DFT results

1. Ti4Co3Pd(11-20) surface [#166], 8.5 Å slab: DFT-PBEsol work function 4.1 eV